Simulation summary

Task: estimate the PBE result for a neutral monovacancy in Si (54-atom supercell) (remark: doubtful).
Answer: net spin moment of the cell 0.181 μB and largest spin moment on one atom 0.011 μB

Q: What does PBEsol give for Bi replacing Zr in SnZrBa2O6 [P4/mmm, #123] (substitution level 1/4) (remark: doubtful)?
A: The net spin moment of the cell is 0.002 μB and the largest spin moment on one atom is 0.001 μB.

Task: estimate the PBE result for Ge replacing B in Zn2BVAs4 [I-4, #82] (substitution level 1/4).
Answer: net spin moment of the cell 0.925 μB and largest spin moment on one atom 0.306 μB

Q: What does r2SCAN give for neutral Te on the In site in chalcopyrite InAgTe2 (32-atom supercell) (remark: doubtful)?
A: The net spin moment of the cell is 0.250 μB and the largest spin moment on one atom is 0.082 μB.

Q: What does LDA give for Si replacing N in GaScN2 [R-3m, #166] (substitution level 1/14) (remark: doubtful)?
A: The net spin moment of the cell is 0.296 μB and the largest spin moment on one atom is 0.042 μB.

Q: What does rSCAN give for Se replacing N (site 2 of 6) in AlScN2 [P3m1, #156] (substitution level 1/18)?
A: The net spin moment of the cell is 1 μB and the largest spin moment on one atom is 0.134 μB.

Task: estimate the PBEsol result for Ga substituting for Si in β-Si3N4 [P63/m] (1 in 12) (remark: doubtful: the moment doesn't fit the electron count, so bands are partly filled on this k-mesh).
Answer: net spin moment of the cell 0.729 μB and largest spin moment on one atom 0.138 μB

Q: What does WC give for Cd replacing In in Al2GaInO6 [R3, #146] (substitution level 1/4)?
A: The net spin moment of the cell is 1 μB and the largest spin moment on one atom is 0.077 μB.

Q: What does LDA give for Si replacing Sb in a sheet of BiSbSe2Te (substitution level 1/7) (remark: doubtful: the moment doesn't fit the electron count, so bands are partly filled on this k-mesh)?
A: The net spin moment of the cell is 0.589 μB and the largest spin moment on one atom is 0.099 μB.

Task: estimate the PBEsol result for Mn replacing Sc (site 1 of 2) in SnPbSc2O6 [R3, #146] (substitution level 1/6).
Answer: net spin moment of the cell 4 μB and largest spin moment on one atom 3.544 μB

Q: What does PBEsol give for a neutral Mg-on-Cr antisite in MgCr2O4 [Fd-3m] (28-atom cell) (remark: not the ground state)?
A: The net spin moment of the cell is 20 μB and the largest spin moment on one atom is 2.799 μB.

Task: estimate the PBE result for Ga replacing Cd in a sheet of CdI2 (substitution level 1/12).
Answer: net spin moment of the cell 1 μB and largest spin moment on one atom 0.292 μB